Computed values

DFT (LDA) gives monoclinic IrSbTe [No. 14] a calculated bandgap of 0.00 eV.

DFT-r2SCAN predicts that Nb2WAl [P4/mmm] has a Debye temperature ΘD from the average sound velocity of 372.8 K.